First-principles data

- β-Si3N4(0001) with NH2 and NH coverages of 6.0 and 6.0 nm⁻², band of the Ru-C stretch of CH bonded to two C and Ru (mixed with the Ru-C stretch of C bonded to three C and Ru; one mode per cell) at the reacting site after the step N-H* + Ru(EtCp)(dmpd) → N-Ru(EtCp)* + Hdmpd (dmpd = 2,4-dimethylpentadienyl), cell area 1.5 nm²: DFT-PBEsol (remark: not checked against measurements; the product may have lower forms; less sure, as it couples to atoms that were held; rough, from few k-points) infrared intensity (per cell, summed over both in-plane directions) 2.3 km/mol
- adsorbed TaBr5 on the silicon-terminated (10-12) surface of TaSi2 already bearing 6.5 CH3 per square nanometer, surface cell area 1.53 nm²: rev-vdW-DF2 (remark: this method missed its lab check on clean surfaces; the surface itself rearranges) adsorption energy (negative if bound) -0.72 eV
- ordered GeSe0.75S0.25 (P-1), point defect O_S, atomically ordered alloy: DD-RSH-CAM only stable charge 0.00 e
- reactant complex of the gas-phase protolysis Pt(CH3)2CpF + HF → Pt(CH3)CpF2 + CH4, singlet state: PBE0-D3(BJ)//ωB97X-D3(BJ) (remark: not checked against measurements) enthalpy at 298 K relative to the separated reactants -64.6 kJ/mol
- amorphous ternary oxide containing gallium and zinc in a mole ratio of 2 to 1, O atom (bonded to 2 Ga and 2 Zn; to 2 Ga and 1 Zn without the defect; 2.92 Å from the defect) at interstitial H (charge +1; as a hydroxyl; nearest metals Ga at 2.3 Å, Zn at 2.6 Å, Zn at 2.6 Å, Ga at 3.0 Å and Zn at 3.3 Å): HSE06 on r2SCAN geometries (remark: such values missed their lab check; a learned potential made the glass; the sign means little, as η is near 1) quadrupole coupling C_Q of ¹⁷O -2.91 MHz
- bare NiAl(110) surface, ordered monolayer of the sulfonic acid C18H38O3S (R-SO3H → RSO3* + ½ H2, R = octadecyl), areal density 3.46 nm⁻², 2-molecule supercell: rev-vdW-DF2 (remark: this kind of calculation missed its lab check; such tilts were far too large) mean tilt of the tails from the surface normal 53.5 degrees
- gas-phase TS for protolytic formation of Ta(CH3O)4Cl from Ta(CH3O)5 and HCl with release of CH3OH, singlet pathway: ωB97X-D3(BJ) magnitude of the imaginary frequency 86 cm-1, total Hirshfeld charge on the first reactant's atoms 0.29 e
- adsorbed OH on Ir(111) with preadsorbed Cl at 7.8 atoms/nm², surface cell area 1.03 nm²: r2SCAN+rVV10//rev-vdW-DF2 (remark: the same calculation in rev-vdW-DF2 missed its lab check on clean surfaces; the layer rearranges into a higher form than its reference, and a lower one may exist; the search may have missed a lower arrangement of the layer) formation energy (against H2O(g) and H2(g)) 0.46 eV, change in adsorption energy from the clean surface (positive if weaker) 0.36 eV
- V_O–N complex near the a-Al2O3/a-In3GaZn2O8 interface, d_int = 6.7 Å (in a-In3GaZn2O8, from interface #2): DFT-r2SCAN (remark: one site in one model; one charge is only metastable; the glass itself may hold the carrier; includes a wider rearrangement of the stack; an unsure charge correction; its depth differs with its charge; the same calculation in HSE06 missed its lab check) transition level above valence band of amorphous In3GaZn2O8 (+5/+4) -0.03 eV
- bare anatase TiO2(101), F atom (bonded to B, and to Ti of the surface) of intact adsorbed BF3, coverage 0.86 per nm²: HSE06 ΔSCF on r2SCAN+rVV10 geometries (remark: not checked against measurements) core-level F 1s binding-energy shift (relative to F bonded to B in gaseous BF3) -3.79 eV
- Si diffusion along the Σ3(112)[1-10] symmetric tilt GB in fcc Rh: DFT-r2SCAN (remark: this method missed its lab check) energy of the substitutional Si above the most stable state of Si there 0.00 eV, energy of the pair of substitutional Si and a vacancy on Rh sites above the most stable state of Si there 1.28 eV, energy of the Si interstitial or interstitialcy above the most stable state of Si there 0.37 eV
- a single Sn adatom on monolayer WS2, unreacted with the surface: DFT-PBEsol (remark: the same calculation in r2SCAN+rVV10 missed its lab check; the program warned about an electronic state) binding energy against the free atom (positive if bound) 1.02 eV
- hydroxylated (101) surface of α-cristobalite SiO2, 4.9 OH nm⁻², all single silanols, reaction O-Mn(C5H5)* + H2O → O-Mn(OH)* + CpH (co-reactant's ligand exchange; following O-H* + MnCp2 → O-Mn(C5H5)* + CpH; the grafted Mn is bonded to one O and one OH of the surface), 1.63 nm² surface cell: rev-vdW-DF2//r2SCAN+rVV10 (remark: r2SCAN+rVV10 missed its lab check on barriers; a lower path may exist; the reference surface isn't in its lowest form; the reference surface relaxed to a lower form) activation barrier (from the adsorbed state) 0.58 eV, transition-state energy (relative to the separated reactants) -0.09 eV, reverse barrier (from the adsorbed products) 0.57 eV, overall barrier (largest rise from any state to a later one, desorption included) 0.75 eV
- zinc-blende BN, Be_B-Be_B pair, charge -1, spin 1/2, about C2v symmetry, nucleus: N with 4 B at 1.55 to 1.57 Å, 2.47 Å from the atom with the most spin, mean of 4 alike: DD-PBE0 on HSE06 geometries isotropic ¹⁴N hyperfine coupling a 2.02 MHz, axial ¹⁴N hyperfine coupling b (A∥ = a + 2b) 1.94 MHz, quadrupole coupling eQVzz/h of ¹⁴N 0.26 MHz, net spin on the atom (in its Voronoi cell) 0.029 electrons
- gallium vacancy near the heterointerface of pseudomorphic Al0.25Ga0.75N grown on GaN(0001), 1.0 Å into Al0.25Ga0.75N from interface 2, the N-polarity (000-1) surface of GaN adjoining Al0.25Ga0.75N, 4 N first neighbours: HISS (remark: one site in one model; a metastable level in HSE06; a broken-symmetry spin state; the same calculation in HSE06 missed its lab check) transition level above valence band of GaN (+1/0) 1.39 eV
- adsorbate-free Nb(110) surface, ordered monolayer of the carboxylic acid C7H6O2 (R-COOH → RCOO* + ½ H2, R = phenyl): optB88-vdW on rev-vdW-DF2 geometries (remark: this kind of calculation missed its lab check; at one density or more, a carboxylate has bent over, and binds through its carbon too) packing density with the lowest energy per molecule (out of 3.72, 4.34 and 5.21) 4.34 molecules/nm²